Simulation summary

At the DFT-PBE level, an ordered Ga0.5Al0.5BN2(11-20) slab (P3m1) (d_slab = 7.2 Å) shows a surface energy of 0.69 J/m^2.
Measurements on GaP (F-43m) find a surface energy of 0.94 J/m² ((110) face, fracture energy, fracture experiments). According to SevenNet-0 (machine-learned potential), a wurtzite GaP(11-20) slab (P6_3mc) (d_slab = 7.7 Å) has a surface energy of 0.64 J/m^2.
According to DFT (LDA), a NbWB2(010) slab (Amm2) (d_slab = 4.8 Å) has a surface energy of 4.31 J/m^2.
According to r2SCAN+D3(BJ)-ATM, a Ga2BSbAs2(11-20) slab (P3m1) (d_slab = 9.7 Å) has a surface energy of 0.86 J/m^2.